Relaxed structures from a DFT study of B on Al's site next to Zr on Al's site in AlN (P63mc)

They can include metastable forms, forms that only their symmetry keeps from distorting, and reference structures, such as a clean host or a free molecule. Many lattices were held, and may come from another functional. Learned potentials proposed many of the starting structures, and made any amorphous part.

A supercell with the defect (78 Al, 1 B, 80 N and 1 Zr atoms, net moment 1 μB), relaxed in HSE06:
160
Lattice="-12.4285 0 0 6.2142 -5.3817 9.9579 -1.5536 13.4542 0" pbc="T T T"
Al -9.333 1.738 0.002
Al -6.216 1.81 0.001
Al -10.859 4.483 0.008
Al -7.782 4.47 0
Al -4.668 4.508 -0.001
Al -12.414 7.156 0.007
Al -9.328 7.187 0.002
Al -6.235 7.157 0.004
Al -3.095 7.189 0
Al -10.899 9.907 0.009
Al -7.788 9.87 0.003
B -12.347 12.521 0.032
Al -9.37 12.586 0.018
Al -6.307 12.566 0.014
N -10.855 -0.907 1.699
N -7.763 -0.886 1.91
N -4.673 -0.897 1.91
N -9.315 1.788 1.897
N -6.211 1.801 1.903
N -3.108 1.795 1.897
N -0.001 1.782 1.891
N -10.87 4.482 1.911
N -7.77 4.482 1.903
N -4.661 4.487 1.899
N -1.551 4.478 1.897
N -9.322 7.176 1.906
N -6.222 7.166 1.905
N -3.103 7.176 1.897
N 0.007 7.162 1.91
N -10.872 9.863 1.907
N -7.773 9.866 1.906
N -4.668 9.854 1.894
N -1.542 9.854 1.892
N -1.555 -0.927 1.969
Al -10.869 0.867 2.425
Al -10.884 11.672 2.438
Al -1.518 11.655 2.447
Al -7.763 0.903 2.496
Al -4.66 0.899 2.493
Al -1.559 0.887 2.486
Al -9.319 3.578 2.49
Al -6.211 3.593 2.495
Al -3.108 3.59 2.493
Al 0.001 3.579 2.484
Al -10.866 6.275 2.507
Al -7.777 6.274 2.499
Al -4.657 6.28 2.485
Al -1.554 6.273 2.489
Al -9.321 8.966 2.502
Al -6.22 8.963 2.487
Al -3.105 8.972 2.484
Al 0.006 8.959 2.488
Al -4.673 11.643 2.505
Al -7.776 11.66 2.499
N 1.556 0.882 4.347
N -9.331 -1.78 4.351
N -6.216 -1.794 4.395
N -3.116 -1.806 4.403
N 0.026 -1.79 4.36
N -7.763 0.901 4.395
N -4.658 0.898 4.392
N -1.557 0.9 4.388
N -9.316 3.584 4.391
N -6.209 3.593 4.398
N -3.111 3.592 4.395
N -0.001 3.583 4.383
N -7.777 6.279 4.406
N -4.657 6.279 4.379
N -1.558 6.277 4.39
N 1.564 6.282 4.42
N -9.318 8.966 4.416
N -6.212 8.967 4.378
N -3.108 8.972 4.39
N -0.002 8.966 4.381
Al -7.772 -0.897 4.968
Al -4.661 -0.896 4.983
Al -1.548 -0.904 4.951
Al 1.557 -0.893 4.977
Al -9.325 1.788 4.971
Al -6.21 1.796 4.982
Al -3.106 1.797 4.982
Al 0.004 1.783 4.96
Al -7.765 4.482 4.987
Al -4.659 4.497 4.993
Al -1.553 4.483 4.98
Al 1.554 4.472 4.973
Al -9.314 7.176 5.03
Al -6.208 7.175 4.961
Al -3.113 7.175 4.985
Al -0.008 7.177 4.975
Al -7.75 9.867 4.98
Al -4.667 9.856 4.993
Al -1.551 9.871 4.967
Al 1.542 9.881 4.952
N 3.085 -3.564 6.847
N -6.202 7.174 6.835
N -6.176 -3.584 6.877
N -3.118 -3.605 6.899
N -0.003 -3.582 6.87
N -7.765 -0.901 6.876
N -4.654 -0.893 6.88
N -1.557 -0.905 6.864
N 1.551 -0.885 6.873
N -6.207 1.79 6.88
N -3.108 1.802 6.884
N -0.002 1.785 6.865
N 3.108 1.802 6.88
N -7.752 4.479 6.889
N -4.66 4.507 6.903
N -1.555 4.486 6.881
N 1.547 4.461 6.867
N -3.124 7.175 6.891
N -0.018 7.181 6.868
N -9.308 7.188 6.992
Al 1.508 6.241 7.449
Al 3.106 9.047 7.421
Al -6.2 -1.791 7.469
Al -3.108 -1.806 7.465
Al -0.002 -1.788 7.462
Al 3.101 -1.779 7.466
Al -7.765 0.898 7.465
Al -4.654 0.895 7.472
Al -1.557 0.889 7.459
Al 1.553 0.908 7.469
Al -6.199 3.578 7.475
Al -3.111 3.597 7.475
Al -0.012 3.574 7.464
Al 3.114 3.607 7.476
Al -7.686 6.257 7.499
Al -4.689 6.307 7.513
Al -1.572 6.281 7.472
Al -6.21 8.918 7.506
Al -3.105 8.971 7.471
Al -0.003 8.975 7.459
N 4.656 -4.286 9.286
N 1.336 6.193 9.33
N -4.652 -4.691 9.438
N -1.543 -4.474 9.369
N 1.551 -4.476 9.366
N -6.181 -1.795 9.371
N -3.118 -1.833 9.371
N -0.002 -1.781 9.365
N 3.091 -1.754 9.363
N -4.65 0.888 9.372
N -1.572 0.884 9.365
N 1.553 0.921 9.37
N 4.668 0.896 9.368
N -6.182 3.553 9.37
N -3.131 3.611 9.375
N -0.038 3.554 9.366
N 3.13 3.632 9.383
N -7.358 6.309 9.408
N -1.633 6.282 9.373
N -4.779 6.388 9.451
Zr 3.154 7.116 9.758
Al -6.177 -3.596 9.956
Al 3.09 -3.537 9.957
Al 4.67 -0.905 9.952
Al 1.507 4.44 9.955
Al 4.747 4.49 9.956
